Computed values

According to r2SCAN on HSE06 geometries, a pair made of Hf-site Mg and O-site C in baddeleyite-type HfO$_{2}$ (charge +1, spin 1/2, on the O site with 3 Hf at a mean 2.08 Å, about C1 symmetry, nucleus: Hf with 7 O at 2.01 to 2.27 Å and 1 C at 2.66 Å, 2.66 Å from the atom with the most spin) (remark: the isotropic part lacks core polarization) has an isotropic ¹⁷⁷Hf hyperfine coupling a of 20.9 MHz and an axial ¹⁷⁷Hf hyperfine coupling b (A∥ = a + 2b) of 1.12 MHz.